Simulation summary

isolated Rh adatom on H-covered Ru(0001) (1 ML H, fcc sites) | r2SCAN+rVV10 (remark: it has partly or wholly broken a bond of the surface) | nearest-neighbor H distance at the saddle point of the minimum-barrier hop: 1.54 Å | height above the topmost atom of the clean surface at the saddle point of the lowest-barrier hop: 1.08 Å | Bader charge at the transition state of the lowest-barrier hop: 0.01 e | absolute value of the Hirshfeld-projected spin moment on the adatom, easiest-hop TS: 0.00 μ_B
a single Rh adatom on Si(111), with one H on each top Si atom | r2SCAN+rVV10 | nearest-neighbor H distance at the saddle point of the minimum-barrier hop: 1.80 Å | height above the topmost atom of the clean surface at the saddle point of the lowest-barrier hop: -0.43 Å | absolute value of the Hirshfeld-projected spin moment on the adatom, easiest-hop TS: 0.62 μ_B